Simulation summary

compound & case & method & remark & result \\
\hline
Ge(100)-(2×1), OH + H on every dimer, non-alternating (all OH on the same side of the dimer row) & reaction O-H* + SiH3(NiPr2) → O-SiH3* + HNiPr2 (first ligand exchange), slab model with a 1.28 nm² lateral cell & ωB97M-V//r2SCAN+rVV10 with a CCSD(T) cluster correction & not checked against measurements & adsorption energy of the reactant before it reacts (negative values mean binding) -0.78 eV; overall reaction energy, from separated reactants to separated products -0.75 eV \\
amorphous Ta2O5 with 4.7 OH per nm² & reaction [C2H5O]* + MoCl5 → Cl* + [C2H5O]MoCl4 at a full inhibitor layer of ethanol (bound by EtOH + OH* → C2H5O* + H2O; 4.7 per nm²), 1.27 nm² cell, gas at 10 Pa & transition-state theory on HSE06-D3(BJ)//r2SCAN+rVV10 & not checked against measurements; a higher saddle may lie on the way; from a constrained structure, not a true saddle; in the adsorbed product the ligand only bridges to the surface; one patch of a glass that a learned potential made; the products lie above the transition state; the slab has a lower form; the top may be a constrained point on the way into the layer; with estimated vibrations & log10 of the rate constant of the reverse reaction in s⁻¹ at 400 °C 7.1 \\
4H-SiC (P63mc) with P on 1.56% of the C sites (7.6×10²⁰ cm⁻³) & periodic array of neutral dopants, site beside 4 Si (hexagonal), at the undoped r2SCAN lattice, site symmetry 3m, no spin-orbit coupling & HSE06 on r2SCAN geometries & this method missed its lab check; another form is close in energy, and other methods may prefer it & optical effective mass of the undoped host in the rigid-band approximation at the same electron concentration 0.412 m₀; rigid-band unscreened plasma energy of the pristine host at equal electron density 1.59 eV \\
F on O's site in amorphous In-Zn oxide (In:Zn = 1:2) & at an O site originally bonded to Zn at 1.88 Å, In at 2.03 Å, In at 2.05 Å & HSE06 hybrid DFT & a learned potential made the glass; not checked against measurements; one site in one model & (1-/1+) CTL below the CBM -0.45 eV \\
amorphous HfO$_2$ with 6.7×10¹⁴ OH/cm² & reaction [C5H7O2]* + HfCl4 → Cl* + [C5H7O2]HfCl3* at a full inhibitor layer of acetylacetone (enol) (bound by Hacac + OH* → C5H7O2* + H2O; 3.3 per nm²), 1.19 nm² of surface per supercell & ωB97M-V//r2SCAN+rVV10 & not checked against measurements; in the adsorbed product the ligand only bridges to the surface; one patch of a glass that a learned potential made & ΔE, separated reactants → adsorbed products -1.98 eV \\
amorphous In-Ga-Zn oxide (In:Ga:Zn = 1:1:2) & Zn atom (bonded to 4 O; 3.47 Å from the defect) at an O vacancy holding one H (charge +1; as H on metal; the missing O was bonded to 1 In, 1 Ga and 2 Zn; nearest metals Zn at 1.9 Å, Ga at 1.9 Å, In at 2.2 Å, Zn at 2.4 Å and In at 3.4 Å) & LAK on r2SCAN geometries & such values missed their lab check; a learned potential made the glass & C_Q(⁶⁷Zn) 28.1 MHz \\
the reaction AlH2(acac)* → AlH(acac)* + H* on Ir(111) & acac: acetylacetonate & rev-vdW-DF2 & this method puts whole depositions too far uphill; a bond is so stretched that an adsorbate may be little more than its pieces & energy of reaction with all species adsorbed separately -0.04 eV \\
a-Si$_3$N$_4$ slab terminated by NH$_2$ (4.3 nm⁻²) and NH (4.3 nm⁻²) & reaction N-H* + MoCl5 → N-MoCl4* + HCl at a full inhibitor layer of benzotriazole (bound by benzotriazole + NH2* → C6H4N3* + NH3; 3.4 per nm²), 1.16 nm² of surface per supercell & r2SCAN+rVV10 & not checked against measurements; its edge-sharing tetrahedra may be unusually reactive; one patch of a glass that a learned potential made; other bonds change too; the slab has a lower form & energy of the separated products relative to the separated reactants 0.81 eV \\